clean (110) surface of molybdenum, MoCl5 adsorbed on a full inhibitor layer of octylphosphonic acid (bound by OctPO3H2 → PC8H18O3* + ½ H2; 5.9 per nm²), less one molecule per cell,, 1.54 nm² cell by transition-state theory on r²SCAN+rVV10 (remark: not checked against measurements; each molecule is taken to wait as the bound ion; the adsorbed precursor is ionized, so this holds only at about one per cell; the reference layer relaxed to a lower form; with estimated vibrations) => Arrhenius activation energy of molecular desorption at 400 °C 1.47 eV, log10 of the desorption prefactor of the molecularly adsorbed species in s⁻¹ at 400 °C 16.8, log10 of the molecular desorption rate constant in s⁻¹ at 250 °C 2.7, log10 of the molecular desorption rate constant in s⁻¹ at 400 °C 5.9, log10 of the molecular desorption rate constant in s⁻¹ at 550 °C 7.8
OH-terminated hexagonal La2O3(0001) at a coverage of 10.0 OH nm⁻², reaction C6H6N* + H* → aniline at a full inhibitor layer of aniline (bound by aniline + OH* → C6H6N* + H2O; 3.3 per nm²), 1.20 nm² cell by optB88-vdW//r²SCAN+rVV10 (remark: r2SCAN+rVV10 missed its lab check on layers' densities and losses; the slab has a lower form; the surface has many forms, and lower ones may exist) => E_a 0.71 eV, reaction energy to the adsorbed products 0.36 eV
bare TiN(100) slab, reaction [C6H5S]* + Mo(CO)6 → [C6H5S]Mo(CO)5* + CO at a full inhibitor layer of benzenethiol (bound by PhSH → C6H5S* + ½ H2; 2.8 per nm²), less one molecule per cell,, 1.78 nm² cell, gas at 10 Pa by transition-state theory on r²SCAN+rVV10 (remark: not checked against measurements; its electronic state is in doubt; with estimated vibrations) => Arrhenius activation energy E_a with the adsorbed state as initial state, T = 250 °C 1.34 eV, base-10 logarithm of the Arrhenius A factor for reaction from the adsorbed precursor state in s⁻¹ at 250 °C 13.1, log10 of the first-order rate constant for reaction of the adsorbed species, in s⁻¹, at 250 °C 0.2
amorphous SiO2 surface with an OH density of 4.1 nm⁻² and chemisorbed O-Co(C5H5)* formed when cobaltocene reacts at O-H* and releases CpH, reaction Co(C5H5)* + H2 → CoH* + CpH, 1.45 nm² cell, gas at 10 Pa by transition-state theory on optB88-vdW//r²SCAN+rVV10 (remark: not checked against measurements; a spin crossing wasn't calculated; one patch of a glass that a learned potential made; the precursor's own reaction is doubtful; the slab has a lower form) => Arrhenius activation energy E_a with the adsorbed state as initial state, T = 250 °C 0.72 eV, log10 of the first-order rate constant for reaction of the adsorbed species, in s⁻¹, at 250 °C 5.2, log10 of the rate constant of the reverse reaction in s⁻¹ at 250 °C 11.8, log10 of the one-way (forward) rate per site in s⁻¹ at 250 °C, with no reverse reaction 1.6
clean (111) surface of copper, reaction Ru(tmm)(CO)3 → Ru(tmm)(CO)2* + CO* (Ru(tmm)(CO)3 = tricarbonyl(trimethylenemethane)ruthenium) at a full inhibitor layer of butanoic acid (bound by nPrCOOH → C4H7O2* + ½ H2; 6.1 per nm²), less one molecule per cell,, 1.48 nm² cell, gas at 10 Pa by transition-state theory on optB88-vdW//r²SCAN+rVV10 (remark: not checked against measurements; an unconfirmed saddle; the inhibitors move aside, over an unknown barrier; the product can fall back, so it assumes a further step that takes 1 s; with estimated vibrations) => base-10 logarithm of the per-site net rate in s⁻¹ at 150 °C, assuming no competing reactions -36.6, base-10 logarithm of the per-site net rate in s⁻¹ at 250 °C, assuming no competing reactions -32.1, base-10 logarithm of the per-site net rate in s⁻¹ at 350 °C, assuming no competing reactions -29.1
amorphous HfO2 with 6.7×10¹⁴ OH/cm², reaction O-H* + HfCl4 → O-HfCl3* + HCl at a full inhibitor layer of benzoic acid (bound by PhCOOH + OH* → C7H5O2* + H2O; 5.0 per nm²), 1.19 nm² cell by optB88-vdW//r²SCAN+rVV10 (remark: not checked against measurements; from a constrained structure, not a true saddle; one patch of a glass that a learned potential made) => E_TS − E(separated reactants) 3.68 eV, activation barrier relative to the adsorbed state 4.24 eV, TS energy on the inhibited surface relative to that on the uninhibited surface, each at its best site 5.17 eV
native oxide of molybdenum, modeled as amorphous MoO3 with 4.1 OH per nm², reaction [C4H9S]* + Ru(tmm)(CO)3 → [C4H9S]Ru(tmm)(CO)2* + CO (Ru(tmm)(CO)3 = tricarbonyl(trimethylenemethane)ruthenium) at a full inhibitor layer of butanethiol (bound by BuSH + OH* → C4H9S* + H2O; 4.1 per nm²), less one molecule per cell,, 1.46 nm² cell by optB88-vdW//r²SCAN+rVV10 (remark: not checked against measurements; one patch of a glass that a learned potential made) => reaction energy before product desorption, relative to the separated reactants 0.26 eV, reaction energy to the fully separated products, referenced to the separated reactants 0.20 eV
amorphous Si3N4 with 4.3 F and 4.3 NH per nm², reaction Ru(PhEt)(Et-chd) → Ru(PhEt)* + Et-chd (Ru(PhEt)(Et-chd) = (1-ethyl-1,4-cyclohexadiene)(ethylbenzene)ruthenium), 1.16 nm² cell by ωB97M-V//r²SCAN+rVV10 (remark: r2SCAN+rVV10 missed its lab check on barriers; a higher saddle may lie on the way; a lower path may exist; an approximate top, which may be no true saddle; crowded by its periodic images; its edge-sharing tetrahedra may be unusually reactive; one patch of a glass that a learned potential made; the slab has a lower form) => activation barrier relative to the adsorbed state 2.09 eV
OH-terminated wz-CoO(0001), 5.7 bridge-bonded OH per nm², a model for cobalt's native oxide, tricarbonyl(trimethylenemethane)ruthenium adsorbed on a full inhibitor layer of aniline (bound by aniline + OH* → C6H6N* + H2O; 3.6 per nm²), less one molecule per cell,, 1.40 nm² cell by transition-state theory on HSE06-D3(BJ)//r²SCAN+rVV10 (remark: not checked against measurements; with estimated vibrations) => Arrhenius activation energy of molecular desorption at 250 °C 0.63 eV, log10 of the molecular desorption rate constant in s⁻¹ at 150 °C 10.0, log10 of the molecular desorption rate constant in s⁻¹ at 250 °C 11.5, log10 of the molecular desorption rate constant in s⁻¹ at 350 °C 12.4
a-WO3 with 4.1 OH/nm² (W native oxide model), reaction Mo(MeCp)(CO)2(NO) → Mo(CO)2(NO)* + MeCp* (Mo(MeCp)(CO)2(NO) = dicarbonyl(methylcyclopentadienyl)(nitrosyl)molybdenum), 1.46 nm² cell by r²SCAN+rVV10 (remark: not checked against measurements; one patch of a glass that a learned potential made) => reaction energy before product desorption, relative to the separated reactants 0.21 eV
OH/H-terminated Si0.5Ge0.5(100) (Si-OH and Ge-H on every dimer, alternating from side to side along the row), MoO2Cl2 adsorbed on a full inhibitor layer of (dimethylamino)trimethylsilane (bound by SiMe3(NMe2) + H* → SiC3H9* + C2H7N; 3.3 per nm²), 1.22 nm² cell, gas at 10 Pa by transition-state theory on optB88-vdW//r²SCAN+rVV10 (remark: not checked against measurements; one random arrangement of the alloy; with estimated vibrations) => log10 θ_eq of the intact molecule at 400 °C, neglecting reactions -9.3
bare C54-TiSi2(001), reaction MoCl5 → MoCl4* + Cl* at a full inhibitor layer of ethanol (bound by EtOH → C2H5O* + H*; 5.1 per nm²), less one molecule per cell,, 1.57 nm² cell, gas at 10 Pa by transition-state theory on optB88-vdW//r²SCAN+rVV10 (remark: not checked against measurements; from a constrained structure, not a true saddle; the inhibitors move aside, over an unknown barrier; the slab has a lower form; the top may be a constrained point on the way into the layer; with estimated vibrations) => base-10 logarithm of the per-site net rate in s⁻¹ at 250 °C, assuming no competing reactions -0.6, base-10 logarithm of the per-site net rate in s⁻¹ at 400 °C, assuming no competing reactions 2.5, base-10 logarithm of the per-site net rate in s⁻¹ at 550 °C, assuming no competing reactions 2.8
dimerized Si(100)-(2×1) surface saturated with one H atom per dimer atom, tetraisopropoxohafnium adsorbed, 2.36 nm² cell, gas at 10 Pa by transition-state theory on ωB97M-V//r²SCAN+rVV10 (remark: not checked against measurements) => log10 θ_eq of the intact molecule at 250 °C, neglecting reactions -7.4
clean (110) surface of tungsten, H2 adsorbed on a full inhibitor layer of 1,3-dimethylimidazol-2-ylidene (bound by IMe → C5H7N2* + ½ H2; 3.4 per nm²), 1.48 nm² cell by optB88-vdW//r²SCAN+rVV10 (remark: r2SCAN+rVV10 missed its lab check on layers' densities and losses) => ΔE_ads for the molecularly adsorbed state (negative = stable) -0.06 eV
hydroxylated monoclinic ZrO2(-111), with 4.5 bridging OH per nm², tricarbonyl(trimethylenemethane)ruthenium adsorbed on a full inhibitor layer of ethanol (bound by EtOH + OH* → C2H5O* + H2O; 4.5 per nm²), 1.33 nm² cell, gas at 10 Pa by transition-state theory on optB88-vdW//r²SCAN+rVV10 (remark: not checked against measurements; with estimated vibrations) => log10 θ_eq of the intact molecule at 250 °C, neglecting reactions -7.7
(0001) facet of wurtzite-type ZnO bearing 5.6 bridging hydroxyl (OH) groups per square nanometer, reaction Ru(dmbd)(CO)3 → RuC9H10O3* (in which the surface's O-H bond parts; Ru(dmbd)(CO)3 = tricarbonyl(2,3-dimethylbutadiene)ruthenium), 1.08 nm² cell by optB88-vdW//r²SCAN+rVV10 (remark: r2SCAN+rVV10 missed its lab check on barriers; a lower, reacted state exists; the polar slab has an unscreened field) => activation barrier relative to the adsorbed state 0.57 eV
clean (0001) surface of ruthenium, reaction Ru(EtCp)2 → C14H17Ru* + H* (by C-H scission; Ru(EtCp)2 = bis(ethylcyclopentadienyl)ruthenium) at a full inhibitor layer of octylphosphonic acid (bound by OctPO3H2 → PC8H18O3* + ½ H2; 5.7 per nm²), less one molecule per cell,, 1.57 nm² cell by optB88-vdW//r²SCAN+rVV10 (remark: not checked against measurements; from a constrained structure, not a true saddle; the reference layer relaxed to a lower form) => E_TS − E(separated reactants) 2.93 eV, activation barrier relative to the adsorbed state 3.87 eV, TS energy on the inhibited surface relative to that on the uninhibited surface, each at its best site 4.61 eV
a-TiO2 (4.1 OH/nm²) bearing O-Ru(C6H6)(chd·H)* formed by O-H* + Ru(C6H6)(chd) → O-Ru(C6H6)(chd·H)*, reaction Ru(C6H6)(chd·H)* + H2 → RuH(C6H6)(chd·H)* + H* (with that H on an atom that held the fragment), 1.46 nm² cell, gas at 10 Pa by transition-state theory on rev-vdW-DF2//r²SCAN+rVV10 (remark: not checked against measurements; a lower path may exist; one patch of a glass that a learned potential made; with estimated vibrations) => log10 of the first-order rate constant for reaction of the adsorbed species, in s⁻¹, at 250 °C 1.7
amorphous-like RuO2 layer on Ru(0001) with 3.8 surface OH per nm² (modelling Ru's native oxide), reaction Ru(EtCp)2 → C14H17Ru* + H* (by C-H scission, and then H2O leaves to the gas; Ru(EtCp)2 = bis(ethylcyclopentadienyl)ruthenium) at a full inhibitor layer of pyridine (bound by pyridine → pyridine*; 1.9 per nm²), 1.57 nm² cell, gas at 10 Pa by transition-state theory on r²SCAN+rVV10 (remark: not checked against measurements; one patch of a glass that a learned potential made; the reference layer relaxed to a lower form; with estimated vibrations) => log10(k_des/s⁻¹) of the gaseous product at 250 °C 5.8, log10 of the reactive uptake coefficient at 250 °C -7.2
clean (111) surface of platinum, reaction MoO2Cl2 → MoO2Cl* + Cl* at a full inhibitor layer of pyridine (bound by pyridine → C5H4N* + ½ H2; 4.2 per nm²), 1.67 nm² cell, gas at 10 Pa by transition-state theory on rev-vdW-DF2//r²SCAN+rVV10 (remark: not checked against measurements; from a constrained structure, not a true saddle; the adsorbed precursor is ionized, so this holds only at about one per cell; the inhibitors move aside, over an unknown barrier; the product can fall back, so it assumes a further step that takes 1 s; the top may be a constrained point on the way into the layer; with estimated vibrations) => base-10 logarithm of the per-site net rate in s⁻¹ at 250 °C, assuming no competing reactions -10.3, base-10 logarithm of the per-site net rate in s⁻¹ at 400 °C, assuming no competing reactions -10.9, base-10 logarithm of the per-site net rate in s⁻¹ at 550 °C, assuming no competing reactions -11.2
a-Al2O3 with 7.2 F/nm², reaction [C6H7N]* + MoCl5 → [C6H7N]·MoCl5 at a full inhibitor layer of aniline (bound by aniline → aniline*; 0.9 per nm²), 1.11 nm² cell by r²SCAN+rVV10 (remark: one patch of a glass that a learned potential made; the slab has a lower form) => net Bader charge of the reacting Al atom at the TS 2.60 e, net Bader charge of the reacting N atom at the TS -1.31 e, net Bader charge of the reacting Mo atom at the TS 2.06 e
clean Ir(111) surface versus an a-SiO2 surface with 4.1 OH groups per nm², initial uptake of bis(cyclopentadienyl)ruthenium with no inhibitor, precursor at 10 Pa by transition-state theory on r²SCAN+rVV10 (no better than guessing on published processes) (remark: this method missed its lab check on sticking probabilities; first steps on ideal surfaces, not a film's selectivity; one patch of a glass that a learned potential made; the slab has a lower form; this approach missed its lab check on selectivity; uptake on Ir(111) may be too high) => log10 of the ratio of the uptake rate on Ir(111) to that on SiO2 at 150 °C 18.2, log10 of the ratio of the uptake rate on Ir(111) to that on SiO2 at 250 °C 14.6, log10 of the ratio of the uptake rate on Ir(111) to that on SiO2 at 350 °C 12.2
hydroxylated rutile SnO2(110) carrying 4.7 terminal OH per nm² and 4.7 bridging OH per nm², MoF6 adsorbed, 1.29 nm² cell by optB88-vdW//r²SCAN+rVV10 (remark: not checked against measurements; includes a surface proton's move; sensitive to the slab's thickness) => ΔE_ads for the molecularly adsorbed state (negative = stable) -1.02 eV
bare cubic-phase TaN(100) with a distortion, reaction MoO2Cl2 → MoO2Cl* + Cl* at a full inhibitor layer of aniline (bound by aniline → C6H6N* + ½ H2; 3.9 per nm²), less one molecule per cell,, 1.54 nm² cell by optB88-vdW//r²SCAN+rVV10 (remark: not checked against measurements; its electronic state is in doubt; the ideal slab's distortion is peculiar to this cell) => reaction energy before product desorption, relative to the separated reactants -6.13 eV